Computed values

PBEsol ΔSCF on r²SCAN+rVV10 geometries gives a Zn atom (in C2H5Zn; bonded to C, and to 2 O of the surface) of reacted ZnEt2 (split into C2H5Zn (on O) and C2H5 (on In)) on clean amorphous InGaZnO4 (adsorption density 0.86 nm⁻²) (remark: its lab check passed, but had no case like this; one small patch, and a learned potential made the glass; other products may be lower) a Zn 2p3/2 core-level shift with respect to the substrate line of 0.09 eV. PBEsol ΔSCF on r²SCAN+rVV10 geometries predicts that a surface Zn atom (bonded to 3 O, and to S of the adsorbate; 1.1 Å below the adsorbate-free surface's top heavy atom) beside reacted H2S (split into SH (on Zn) and H (on O)) on hydroxylated wurtzite ZnO(0001) (5.6 bridging OH/nm²) (adsorption density 0.92 nm⁻²) (remark: its lab check passed, but had no case like this; the slab has an unscreened polarization field; the slab's own field lowers the top's lines by roughly 0.2 eV against the substrate's; other products may be lower) has a Zn 2p3/2 core-level shift with respect to the substrate line of 0.35 eV. PBEsol ΔSCF on r²SCAN+rVV10 geometries gives a Zn atom (bonded to 2 C, and to 2 Ru of the surface) of intact adsorbed ZnMe2 on bare RuAl(110) (coverage 1.00 per nm²) (remark: not checked against measurements; at best metastable, as a reacted form is lower) a core-level Zn 2p3/2 binding-energy shift (relative to Zn bonded to 2 C in gaseous ZnMe2, after adding the adsorbate-free surface's work function) of -2.56 eV. RPBE ΔSCF on r²SCAN+rVV10 geometries gives a Zn atom (in CH3Zn; bonded to C, and to 2 Ni and Al of the surface) of reacted ZnMe2 (split into CH3Zn (on Al and Ni) and CH3 (on Al and Ni)) on bare NiAl(110) (coverage 1.08 per nm²) (remark: not checked against measurements; other products may be lower) a core-level Zn 2p3/2 binding-energy shift (relative to Zn bonded to 2 C in gaseous ZnMe2, after adding the adsorbate-free surface's work function) of -2.63 eV. PBEsol ΔSCF on r²SCAN+rVV10 geometries predicts that a Zn atom (in C2H5Zn; bonded to C, and to 3 Ru of the surface) of the adsorbed product of the step ZnEt2 → ZnEt* + Et* on adsorbate-free Ru (0001) facet (adsorption density 0.99 nm⁻²) (remark: not checked against measurements; the product may have lower forms) has a core-level Zn 2p3/2 binding-energy shift (relative to Zn bonded to 2 C in gaseous ZnEt2, after adding the adsorbate-free surface's work function) of -2.34 eV. PBEsol ΔSCF on r²SCAN+rVV10 geometries predicts that a Zn atom (bonded to 2 C, and to 2 O of the surface) of intact adsorbed ZnEt2 on hydroxylated (-111) surface of monoclinic HfO2 with 2.3 terminal and 2.3 bridging OH groups per nm² (adsorption density 0.76 nm⁻²) (remark: not checked against measurements) has a core-level Zn 2p3/2 binding-energy shift (relative to Zn bonded to 2 C in gaseous ZnEt2) of -2.26 eV. PBEsol ΔSCF on r²SCAN+rVV10 geometries gives a Zn atom (bonded to 2 Cl) of gaseous zinc dichloride (ZnCl2) (free gas-phase molecule) (remark: its lab check passed, but lacked some of these elements) a core-level Zn 2p3/2 binding-energy shift (relative to Zn bonded to 2 C in gaseous ZnMe2) of 1.99 eV. PBEsol ΔSCF on r²SCAN+rVV10 geometries gives a surface Zn atom (bonded to 3 S; 0.5 Å below the surface's top heavy atom; one of 6 alike) of bare zinc-blende ZnS(110) (remark: its lab check passed, but had no case like this) a Zn 2p3/2 core-level shift with respect to the substrate line of 0.34 eV. r²SCAN ΔSCF on r²SCAN+rVV10 geometries predicts that a Zn atom (in C2H5Zn; bonded to C, and to 3 O of the surface) of reacted ZnEt2 (split into C2H5Zn (on O) and C2H5 (on Al)) on amorphous Al2O3 bearing 7.2 OH groups per square nanometer (adsorption density 0.45 nm⁻²) (remark: not checked against measurements; one small patch, and a learned potential made the glass; the surface is metastable, as it has a lower form; other products may be lower) has a core-level Zn 2p3/2 binding-energy shift (relative to Zn bonded to 2 C in gaseous ZnEt2) of -1.62 eV, an initial-state part of the Zn 2p3/2 shift (relative to Zn bonded to 2 C in gaseous ZnEt2) of -1.11 eV and a final-state (screening) part of the Zn 2p3/2 shift (relative to Zn bonded to 2 C in gaseous ZnEt2) of -0.51 eV. PBEsol ΔSCF on r²SCAN+rVV10 geometries predicts that a Zn atom (in C2H5Zn; bonded to C, and to Ge of the surface) of reacted ZnEt2 (split into C2H5Zn (on Ge) and C2H5 (on Si)) on H/Si0.5Ge0.5(100)-(2×1) with two H per dimer, one on each atom (adsorption density 0.82 nm⁻²) (remark: not checked against measurements; one random arrangement of the alloy; other products may be lower) has a core-level Zn 2p3/2 binding-energy shift (relative to Zn bonded to 2 C in gaseous ZnEt2) of -1.28 eV. r²SCAN ΔSCF on r²SCAN+rVV10 geometries gives a Zn atom (in C2H5Zn; bonded to C, and to 3 N and Si of the surface) of reacted ZnEt2 (split into C2H5Zn (on N and Si) and C2H5 (on Si)) on adsorbate-free β-Si3N4(0001) (adsorption density 0.67 nm⁻²) (remark: not checked against measurements; the surface is metastable, as it has a lower form; other products may be lower; less sure, as electrons probably drifted into a level that the hole pulls down) a core-level Zn 2p3/2 binding-energy shift (relative to Zn bonded to 2 C in gaseous ZnEt2) of 0.12 eV and a final-state (screening) part of the Zn 2p3/2 shift (relative to Zn bonded to 2 C in gaseous ZnEt2) of -1.18 eV.